First-principles data

compound & space group & case & functional & remark & result \\
\hline
Hg$_2$(AsO$_4$)F & C2/c, #15 & point defect $\mathrm{H_{i}}$, in equilibrium with the competing phases the host would decompose into & r²SCAN with HSE06 band edges & - & defect formation energy of the +1 charge state for E$_F$ at the valence band edge -1.18 eV; defect formation energy of the 0 charge state for E$_F$ at the valence band edge 1.00 eV \\
Y$_3$C$_2$ & P$\bar{3}$m1, #164 & - & r²SCAN+rVV10 & - & formation energy per atom -0.43 eV/atom \\
Sr$_3$Si$_{0.875}$Ge$_{0.125}$O & Pnma, #62 & substitutionally disordered alloy & r²SCAN+rVV10 & - & formation energy per atom -1.54 eV/atom \\
cuprite-type Ag$_2$O & - & point defect $\mathrm{Eu_{Ag}}$, in equilibrium with the competing phases the host would decompose into & r²SCAN with HSE06 band edges & further charges may be stable & formation energy ΔE$_f$ with the Fermi level at the center of the bandgap 1.85 eV \\
6H-SiC & P63mc & B on C's site, site 2b at 1/3 2/3 0.04 & r²SCAN with HSE06 band edges & - & unpaired-spin count for q = +1 0.00; unpaired-spin count for q = 0 1; unpaired-spin count for q = -1 0.00 \\
WS2 & - & Cl migration by the interstitial mechanism, bulk 2H, charge -1 & RPA+ on r²SCAN's orbitals & r2SCAN's barrier changed by -0.32 eV from the smaller supercell to the larger, so it may not be converged in the cell's size; r2SCAN's gap at that k-point is only 0.49 eV in one structure, and the RPA is unsure at small gaps; this method missed its lab check & activation energy for migration in the (0 0 1) plane 1.49 eV \\
m-ZrO$_2$ & - & $\mathrm{H_{i}}$–$\mathrm{V_{Zr}}$ complex & PBE0 & the host may rearrange around v_Zr–H_i(+1); the host may rearrange around v_Zr–H_i(0) & E(0/+1) - E$_{VBM}$ 1.86 eV \\
B2 ZrPt(111) & - & outermost layer Pt, subsurface Zr and, on the other side, outermost layer Zr, subsurface Pt & r2SCAN & - & mean surface energy γ 1.46 J m-2; directionally averaged mean tensile surface stress f 3.0 N/m \\
cubic BaF2 & Fm-3m & S on F's site & HSE06 & further charges may be stable & E(−1/0) - E$_{VBM}$ 4.67 eV; E$_{CBM}$ - E(−1/0) 4.09 eV \\
Cu$_2$GaAlSe$_2$S$_2$(11$\bar{1}$) & C2, #5 & outermost layer S, subsurface Ga, from the bulk band edges & r2SCAN & - & conduction band minimum below the vacuum level 4.09 eV \\
scheelite-type KIO$_4$ & - & point defect $\mathrm{H_{i}}$ & HSE06 & further charges may be stable & E(−1/+1) - E$_{VBM}$ 2.86 eV; E$_{CBM}$ - E(−1/+1) 1.58 eV \\
ScPtGa(100) & Pnma, #62 & outermost layer Sc, subsurface Ga & r2SCAN & - & E$_{surf}$ 1.49 J m-2 \\
Gd4Al4O11 & Pm & (100) surface, ending in 2 O over O, Gd2Al2, O, 2 O, 2 O and O, from the bulk band edges & HSE06 & - & IP 3.59 eV \\
ilmenite NiTiO$_3$(0001) & - & outermost layer Ni, subsurface 3 O, from the bulk band edges & HSE06 & - & conduction band minimum below the vacuum level 2.04 eV \\
Sc8C4N & R-3m & - & r2SCAN & - & formation energy per atom -0.81 eV/atom \\
Ti$_2$SnO$_6$ & P$\bar{3}$1m, #162 & point defect $\mathrm{Ti_{i}}$, growth conditions most conducive to defect formation & r²SCAN with HSE06 band edges & further charges may be stable & formation energy ΔE$_f$ with the Fermi level at the center of the bandgap -4.09 eV \\